Calculated properties

Within PW6B95-D3(BJ)//ωB97X-D3(BJ), the gas-phase abstraction SnCl2 + GeH3 → SnCl + GeH3Cl is found to have a reaction enthalpy at 298 K of -6.4 kJ/mol. the gas-phase abstraction WH2Cp2 + O → WHCp2 + OH was studied in r2SCAN-D4//ωB97X-D3(BJ) (remark: the same calculation in ωB97M-V missed its lab check on transition metals' reaction enthalpies; strong spin-orbit coupling is left out), where its reaction enthalpy at 298 K equals -133.9 kJ/mol. the gas-phase N2H4 oxidative addition to Ir(Me-amd)(CO)2 (product Ir(Me-amd)(NH2)2(CO)2) (Me-amd: N,N'-dimethylacetamidinate) was studied in PBE0-D3(BJ)//ωB97X-D3(BJ) (remark: the same calculation in ωB97M-V missed its lab check on transition metals' reaction enthalpies), where its reaction enthalpy at 298 K equals -44.1 kJ/mol. the gas-phase abstraction Sn(N(CH3)2)4 + CH3 → Sn(CH3NCH2)(N(CH3)2)3 + CH4 was studied in r2SCAN-D4//ωB97X-D3(BJ), where its reaction enthalpy at 298 K equals -62.0 kJ/mol. Within PW6B95-D3(BJ)//ωB97X-D3(BJ), the gas-phase protolysis HfF4 + CH3CH(CH3)OH → Hf(CH3CH(CH3)O)F3 + HF (remark: the same calculation in ωB97M-V missed its lab check on transition metals' reaction enthalpies) is found to have a reaction enthalpy at 298 K of 24.1 kJ/mol. the gas-phase oxidative addition Rh(C2H4)Cp + H2S → RhH(C2H4)Cp(SH) was studied in ωB97M-V//ωB97X-D3(BJ) (remark: this method missed its lab check on transition metals' reaction enthalpies), where its reaction enthalpy at 298 K equals -113.6 kJ/mol, its Gibbs energy of reaction at 100 °C and 1 bar equals -56.0 kJ/mol, its Gibbs energy of reaction at 200 °C and 1 bar equals -40.4 kJ/mol, its Gibbs energy of reaction at 300 °C and 1 bar equals -25.1 kJ/mol and its Gibbs energy of reaction at 400 °C and 1 bar equals -9.8 kJ/mol. Within r2SCAN-D4//ωB97X-D3(BJ), ZrH2Cl2 + BH3 → ZrH3Cl + BH2Cl (gas-phase ligand exchange) (remark: not checked against measurements) is found to have a reaction enthalpy at 298 K of 122.3 kJ/mol. the gas-phase abstraction Cu(P(CH3)3)Cp + H → Cu(P(CH2)(CH3)2)Cp + H2 was studied in PBE0-D3(BJ)//ωB97X-D3(BJ) (remark: the same calculation in ωB97M-V missed its lab check on transition metals' reaction enthalpies), where its reaction enthalpy at 298 K equals -10.5 kJ/mol. Within ωB97M-V//ωB97X-D3(BJ), HfHCl3 + AlH3 → HfH2Cl2 + AlH2Cl (gas-phase ligand exchange) (remark: not checked against measurements) is found to have a reaction enthalpy at 298 K of 44.9 kJ/mol, a Gibbs energy of reaction at 100 °C and 1 bar of 37.7 kJ/mol, a Gibbs energy of reaction at 200 °C and 1 bar of 35.3 kJ/mol, a Gibbs energy of reaction at 300 °C and 1 bar of 32.8 kJ/mol and a Gibbs energy of reaction at 400 °C and 1 bar of 30.3 kJ/mol. the protonolysis reaction GeCl2F2(g) + HF(g) → GeClF3(g) + HCl(g) was studied in r2SCAN-D4//ωB97X-D3(BJ), where its reaction enthalpy at 298 K equals 2.3 kJ/mol. the protonolysis reaction AlF3(g) + HBr(g) → AlBrF2(g) + HF(g) was studied in CCSD(T)//ωB97X-D3(BJ), where its reaction enthalpy at 298 K equals 27.8 kJ/mol. Within CCSD(T)//ωB97X-D3(BJ), RhH(CO)4 + In(CH3)3 → Rh(CH3)(CO)4 + InH(CH3)2 (gas-phase ligand exchange) (remark: not checked against measurements) is found to have a reaction enthalpy at 298 K of 51.0 kJ/mol.